Calculated properties

| crystal | symmetry | system | method | remark | result |
|---|---|---|---|---|---|
| hcp platinum | P6_3/mmc | - | WC | - | density of states within about 0.4 eV of the Fermi level 1.539 states/eV per atom |
| TaWMo4 | Cmmm | superlattice period 1 + 1 | AM05 | - | density of states within about 0.4 eV of the Fermi level 0.534 states/eV per atom |
| CoNiPtCu3 | P3m1 | superlattice period 2 + 2 | WC | - | density of states within about 0.4 eV of the Fermi level 0.955 states/eV per atom; spin polarisation near the Fermi level -15.63 %; largest spin moment on one atom 1.765 μB |
| PtNiSi | F-43m | - | rSCAN | - | density of states within about 0.4 eV of the Fermi level 0.449 states/eV per atom |
| CaAlIn | Imma | superlattice period 1 + 1 | r²SCAN | - | density of states within about 0.4 eV of the Fermi level 0.448 states/eV per atom |
| PtRuNi2Si2Ge2 | Pm | superlattice period 1 + 1 | r²SCAN | - | density of states within about 0.4 eV of the Fermi level 0.333 states/eV per atom |
| Sn6SiGe | P-4m2 | superlattice period 2 + 2 | GGA-PBEsol | - | density of states within about 0.4 eV of the Fermi level 0.096 states/eV per atom |
| Zr2SSe3 | P-3m1 | - | GGA-PBE | doubtful | density of states within about 0.4 eV of the Fermi level 0.259 states/eV per atom |